Computed values

We ran rev-vdW-DF2 on the elementary step SiH2CH2CHCH2* → CH2CHCH2* + SiH2* on NiSi(111) with mixed Ni/Si termination and found that its C-Si distance in the transition state (breaking bond) is 2.21 Å, its magnitude of the transition state's imaginary frequency (rigid slab) is 117 cm-1, its net Bader charge on the adsorbate in the transition state is -1.28 e and its zero-point correction to the forward barrier is -0.05 eV. We ran rev-vdW-DF2 on the reaction SiCH3* → CH3* + Si* on Si-terminated hexagonal MoSi2(10-11) and found that its C-Si distance in the transition state (breaking bond) is 2.20 Å, its magnitude of the transition state's imaginary frequency (rigid slab) is 241 cm-1, its net Bader charge on the adsorbate in the transition state is -0.19 e and its zero-point correction to the forward barrier is -0.04 eV. When the reaction SiF3CH3* → CH3* + SiF3* on Si-terminated PtSi(011) (axes b < a < c) is calculated with rev-vdW-DF2, the C-Si distance in the transition state (breaking bond) is 2.08 Å, the magnitude of the transition state's imaginary frequency (rigid slab) is 223 cm-1, the net Bader charge on the adsorbate in the transition state is -0.18 e and the zero-point correction to the forward barrier is -0.04 eV. When the reaction SiC* → C* + Si* on Co/Si-terminated CoSi(100) is calculated with rev-vdW-DF2, the C-Si distance in the transition state (breaking bond) is 2.88 Å, the magnitude of the transition state's imaginary frequency (rigid slab) is 81 cm-1, the net Bader charge on the adsorbate in the transition state is -1.56 e and the zero-point correction to the forward barrier is -0.02 eV. When the reaction SiCl2CH2CHCH2* → CH2CHCH2* + SiCl2* on Si-terminated MnP-type RhSi(011) (axes b < a < c) is calculated with rev-vdW-DF2, the C-Si distance in the transition state (breaking bond) is 2.54 Å, the magnitude of the transition state's imaginary frequency (rigid slab) is 119 cm-1, the net Bader charge on the adsorbate in the transition state is -0.31 e and the zero-point correction to the forward barrier is -0.02 eV. We ran rev-vdW-DF2 on SiC(CH3)(NCH3)2_ads → Me-amd_ads + Si_ads on the (10-11) face of Ru (Me-amd: N,N'-dimethylacetamidinate) and found that its C-Si distance in the transition state (breaking bond) is 2.16 Å, its magnitude of the transition state's imaginary frequency (rigid slab) is 145 cm-1, its net Bader charge on the adsorbate in the transition state is -0.23 e and its zero-point correction to the forward barrier is -0.02 eV. We ran rev-vdW-DF2 on SiFCH3* → CH3* + SiF* on Si-terminated NbSi2(10-12) and found that its C-Si distance in the transition state (breaking bond) is 2.52 Å, its magnitude of the transition state's imaginary frequency (rigid slab) is 122 cm-1, its net Bader charge on the adsorbate in the transition state is -0.50 e and its zero-point correction to the forward barrier is -0.04 eV. When SiI2CH3(a) → CH3(a) + SiI2(a) on the copper (111) surface is calculated with rev-vdW-DF2 (remark: the barrier may be too low, as DFT didn't follow the whole path), the C-Si distance in the transition state (breaking bond) is 2.86 Å, the magnitude of the transition state's imaginary frequency (rigid slab) is 52 cm-1, the net Bader charge on the adsorbate in the transition state is -0.35 e and the zero-point correction to the forward barrier is -0.05 eV. We ran rev-vdW-DF2 on SiH3CH3* → CH3* + SiH3* on Si-terminated CoSi2(111) and found that its C-Si distance in the transition state (breaking bond) is 2.39 Å, its magnitude of the transition state's imaginary frequency (rigid slab) is 354 cm-1, its net Bader charge on the adsorbate in the transition state is -0.12 e and its zero-point correction to the forward barrier is -0.06 eV. We ran rev-vdW-DF2 on the reaction SiCl2CH3* → CH3* + SiCl2* on Si-terminated C54-TiSi2(111) and found that its C-Si distance in the transition state (breaking bond) is 2.27 Å, its magnitude of the transition state's imaginary frequency (rigid slab) is 211 cm-1, its net Bader charge on the adsorbate in the transition state is -0.61 e and its zero-point correction to the forward barrier is -0.03 eV. We ran rev-vdW-DF2 on the elementary step cyclo[C(CH2CH3)(SiH3)CHCHCHCH]* → C5H4Et* + SiH3* on IrSi(011) (Si termination, cell axes b < a < c) (remark: a much lower path may exist; it probably has a faster way to split; further bonds break past the saddle) and found that its C-Si distance in the transition state (breaking bond) is 1.95 Å, its magnitude of the transition state's imaginary frequency (rigid slab) is 132 cm-1, its net Bader charge on the adsorbate in the transition state is -0.06 e and its zero-point correction to the forward barrier is -0.01 eV. When SiH2CH3* → CH3* + SiH2* on Si-terminated TaSi2(10-12) is calculated with rev-vdW-DF2, the C-Si distance in the transition state (breaking bond) is 2.16 Å, the magnitude of the transition state's imaginary frequency (rigid slab) is 179 cm-1, the net Bader charge on the adsorbate in the transition state is -0.28 e and the zero-point correction to the forward barrier is 0.00 eV. When the surface reaction SiCH3* + H* → CH4* + Si* on the Ir(111) surface is calculated with rev-vdW-DF2, the C-Si distance in the transition state (breaking bond) is 2.20 Å, the C-H distance in the transition state (forming bond) is 1.35 Å, the magnitude of the transition state's imaginary frequency (rigid slab) is 1203 cm-1, the net Bader charge on the adsorbate in the transition state is 1.18 e and the zero-point correction to the forward barrier is -0.06 eV.